We ran transition-state theory on optB88-vdW//r²SCAN+rVV10 on MoO2Cl2 adsorbed on Si0.5Ge0.5(100)-2×1 surface with one hydrogen atom bonded to each end of every dimer (1.22 nm² cell, gas at 10 Pa) (remark: not checked against measurements; one random arrangement of the alloy) and found that its log10 θ_eq of the intact molecule at 250 °C, neglecting reactions is -8.3.
When the reaction Ru(tmm)(CO)3 → Ru(tmm)(CO)2* + CO (Ru(tmm)(CO)3 = tricarbonyl(trimethylenemethane)ruthenium) at a full inhibitor layer of phenol (bound by phenol → C6H5O* + H*; 1.7 per nm²) on amorphous Si3N4 with 4.3 NH2 and 4.3 NH per nm² (1.16 nm² cell) is calculated with r²SCAN+rVV10 (remark: not checked against measurements; its edge-sharing tetrahedra may be unusually reactive; one patch of a glass that a learned potential made; the slab has a lower form), the ΔE, separated reactants → adsorbed products is 0.39 eV and the overall reaction energy, separated reactants to separated products is 0.49 eV.
We ran transition-state theory on HSE06-D3(BJ)//r²SCAN+rVV10 on the reaction [C6H6N]* + Ru(tmm)(CO)3 → [C6H6N]Ru(tmm)(CO)2* + CO (Ru(tmm)(CO)3 = tricarbonyl(trimethylenemethane)ruthenium) at a full inhibitor layer of aniline (bound by aniline + OH* → C6H6N* + H2O; 3.6 per nm²), less one molecule per cell, on Co native oxide surface model: wurtzite CoO(0001), 5.7 OH/nm², all bridging (1.40 nm² cell, gas at 10 Pa) (remark: not checked against measurements; a higher saddle may lie on the way; from a constrained structure, not a true saddle; other bonds change too; the constraint may raise the top; with estimated vibrations) and found that its log10 of net reaction events per site per second at 150 °C, disregarding competing reactions is -38.6, its log10 of net reaction events per site per second at 250 °C, disregarding competing reactions is -31.6 and its log10 of net reaction events per site per second at 350 °C, disregarding competing reactions is -26.8.
We ran HSE06-D3(BJ)//r²SCAN+rVV10 on the reaction O-H* + InMe3 → O-InMe2* + CH4 (InMe3 = trimethylindium) at a full inhibitor layer of aniline (bound by aniline + OH* → C6H6N* + H2O; 4.2 per nm²), less one molecule per cell, on non-crystalline HfO2 with 6.7 surface OH groups per square nanometer (1.19 nm² cell) (remark: not checked against measurements; one patch of a glass that a learned potential made) and found that its transition-state energy referenced to the reactants at infinite separation is -0.36 eV, its E_a from the adsorbed state is 0.47 eV, its shift of the transition-state energy by the inhibitor, inhibited less uninhibited surface, each at its best site is 0.48 eV, its ΔE, separated reactants → adsorbed products is -2.13 eV and its overall reaction energy, separated reactants to separated products is -1.93 eV.
When butanethiol adsorbed on bare cubic-phase TaN(100) with a distortion (1.54 nm² cell, gas at 10 Pa) is calculated with transition-state theory on rev-vdW-DF2//r²SCAN+rVV10 (remark: not checked against measurements; a structure isn't fully relaxed; its electronic state is in doubt; the ideal slab's distortion is peculiar to this cell), the log10 θ_eq of the intact molecule at 250 °C, neglecting reactions is -2.6.
When the reaction Mo(CO)3(cht·H)* + H2 → Mo(CO)2(cht·H)(H2)* + CO on amorphous TiO2 with 4.1 OH per nm², carrying the product of O-H* + Mo(cht)(CO)3 → O-Mo(CO)3(cht·H)* (1.46 nm² cell) is calculated with HSE06-D3(BJ)//r²SCAN+rVV10 (remark: not checked against measurements; a lower path may exist; one patch of a glass that a learned potential made; the ligand could probably leave far faster unaided), the E_a from the adsorbed state is 0.89 eV and the transition-state energy referenced to the reactants at infinite separation is 0.76 eV.
When the reaction Hf(MeCp)2Me(OMe) → C14H19HfO* + H* (by C-H scission; Hf(MeCp)2Me(OMe) = methoxo(methyl)bis(methylcyclopentadienyl)hafnium) on bare C54 TiSi2(001) surface (1.57 nm² cell, gas at 10 Pa) is calculated with transition-state theory on rev-vdW-DF2//r²SCAN+rVV10 (remark: this method missed its lab check on sticking probabilities; a lower, reacted state exists; the saddle may be that of another motion; the slab has a lower form; with estimated vibrations), the E_a(from adsorbed state, 250 °C) in the Arrhenius rate law is 0.22 eV, the log10 of the forward rate constant from the adsorbed state (s⁻¹) at 250 °C is 10.5, the log10 of the reverse rate constant in s⁻¹ at 250 °C is 6.6 and the log10 of the reactive sticking probability at 250 °C is 0.0.
We ran transition-state theory on optB88-vdW//r²SCAN+rVV10 on the reaction Co(iPr-amd)2 → Co(iPr-amd)* + iPr-amd* (Co(iPr-amd)2 = bis(N,N'-diisopropylacetamidinato)cobalt) on clean Ru(0001) (1.57 nm² cell, gas at 10 Pa) (remark: r2SCAN+rVV10 missed its lab check on sticking probabilities; a higher saddle may lie on the way; crowded by its periodic images; the adsorbed molecule has a nearly broken bond; with estimated vibrations) and found that its log10 of the forward rate constant from the adsorbed state (s⁻¹) at 250 °C is 12.6.